formula	symmetry	theory	remark	total magnetic moment per atom [μB/atom]
LiCa3ErO5	P21	r2SCAN	4f moments left out	0.00
WAlGe	P3_212, no. 153	r2SCAN	-	0.00
Gd4Sb3	I-43d, no. 220	r²SCAN+rVV10	-	4.43
Mo5TcGe6Si6	Cmm2, no. 35	r2SCAN	-	0.00
Ti4TaNbO13	P2/m, no. 10	r2SCAN	-	0.00
Cs(H2S)(SeH)	P2_1/m, no. 11	HSE06	-	0.00
Sc2TiN3	I4/mmm, no. 139	r2SCAN	-	0.00
Rh7Au5Be10	Amm2, no. 38	r2SCAN	-	0.00
Ni9ZnGa8	P-31m, no. 162	r2SCAN	-	0.00
TaNb5C6	C2/m, no. 12	r2SCAN	-	0.00
RaSn2Se5	Pbam, no. 55	r²SCAN+rVV10	-	0.00
Ni4Ge3As	Pm	PBEsol	-	0.00